1. KAgO2 (space group Cmcm): PBEsol calculated band gap 1.05 eV
2. ordered Sn0.125Si0.875 (space group Pmm2), using the GeSi7 cell parameters: r²SCAN calculated band gap 0.34 eV